Computed values

Q: What does DFT (PBEsol) give for WTaRuNi (Pmmm)?
A: The heat of formation is -0.12 eV atom⁻¹.

Task: estimate the DFT (PBEsol) result for Cd6S5Se (P31m).
Answer: heat of formation -0.63 eV atom⁻¹